First-principles data

CoPt8 (space group I4/mmm), -0.75% biaxial strain in the (001) plane by MEAM (force field) => elastic strain energy 1.293 meV per atom, average in-plane normal stress (+ tensile, − compressive) -1.913 GPa
orthorhombic Cu2CdGeS2Te2 (space group Fmm2) by PET-OMat-S (machine-learned potential) => GH 21.38 GPa, Young's modulus E in the Hill approximation 56.60 GPa, max. Γ phonon freq. (computed cell) 292.5 cm-1, Poisson's ratio (Hill) 0.323, isotropic aggregate VP 3.923 km/s, aggregate shear-wave velocity VS 2.004 km/s
hexagonal Zr6FeIn2 (space group P-62m) by PBEsol (remark: without LO-TO splitting) => maximum zone-center phonon frequency (no LO-TO splitting) 205 cm-1
tetragonal Co2PtNi (space group I4/mmm), -2% isotropic strain within the (100) plane by HISS => calculated energy band gap 0.00 eV
monoclinic CuHgTlTe3 (space group Cm) by PBEsol => GH 15.74 GPa, Young's modulus E in the Hill approximation 42.21 GPa, Poisson's ratio (Hill) 0.341, isotropic aggregate VP 2.969 km/s, aggregate shear-wave velocity VS 1.458 km/s, Debye temperature from elastic constants 153.8 K
rhombohedral ordered Mg1.5Hg0.5IrCu3 (space group R3m) by BEEF-vdW => DOS within ~0.4 eV of EF 0.422 states/eV per atom, formation energy referenced to the R-3m phases of Mg2IrCu3 and Hg2IrCu3 -16.49 meV per atom
rhombohedral Sr2IrZn (space group R3m) by r²SCAN+rVV10+SOC (remark: doubtful) => average electron speed at the Fermi level 3.921 10⁵ m/s
rhombohedral Ti6ZrMoC4 (space group R3m) by PBEsol => crystal density 5.457 g/cm^3, average nearest-neighbour interatomic distance 2.101 Å, a-axis length 6.095 Å, cell parameter along the c axis 14.82 Å, mean Zr-site bond distance (CN = 3) 2.224 Å
HfIr (space group P4/mmm) by AM05 => E_form -0.88 eV per atom [experiment: HfIr (phase not stated): formation enthalpy -196.1 kJ/mol (crystal structure not reported)]
orthorhombic Cd2SnO4 (space group Pbam) by HSE06 => calculated energy band gap 2.06 eV
Sr2In2Al2Te5Se3 (space group P1) by PBEsol (remark: doubtful) => average high-frequency dielectric constant 8.261, static refractive index n(0) averaged over directions 2.874
NaLiH6PtO6 (space group P3) by PBEsol => CBM effective mass 1.28 m_0
Al2Ga2P3As (space group P3m1) by r2SCAN => a-axis length 3.888 Å, cell parameter along the c axis 12.82 Å, crystal density 3.574 g/cm^3, average nearest-neighbour interatomic distance 2.380 Å
A15 V3Ir, +3.6% (111) biaxial strain, out-of-plane dimension fixed by LDA => calculated energy band gap 0.00 eV [experiment: unstrained V3Ir (A15, Pm-3n): band gap 0 eV (a metal, no gap)]
trigonal PbGe2Si5 (space group P3m1) by PBEsol => mean atomic volume 22.6 Å3/atom
monoclinic ordered LiIn0.5Al0.5Se1.5S0.5 (space group Cm) by HSE06 => E_form -1.15 eV per atom
hexagonal Al2O3 (space group P63/mmc) by LDA => calculated energy band gap 4.36 eV [experiment: Al2O3 (α, R-3c): band gap 8.8 eV (direct)]
orthorhombic MgInNO (space group Pmc21) by LDA (remark: without LO-TO splitting) => maximum zone-center phonon frequency (no LO-TO splitting) 598 cm-1
M-type LuTaO4 (space group C2/c), -1.5% uniaxial strain along [001], other dimensions held by PET-MAD-S 1.6 (machine-learned potential) => elastic strain energy 2.949 meV per atom, σ (uniaxial, tension positive) -5.369 GPa
Mn3Pd2PtNi6 (space group C2/m) by r²SCAN+rVV10 => E_form -0.28 eV per atom
scheelite-type BaWO4 (space group I41/a), +3.6% shear, axes [110] and [001] by HSE06 => lowest q = 0 optical phonon frequency ν_opt (minus sign if imaginary) 63.92 cm-1
tetragonal Ti3Zn (space group I4/mmm) by r2SCAN => E_form -0.11 eV per atom
rhombohedral MgIn2SiO6 (space group R3) by rVV10 => harmonic average of the effective mass of holes over crystal directions 4.130 m_0
tetragonal TaNbMoAl (space group P4mm) by AM05 => mean atomic volume 16.5 Å3/atom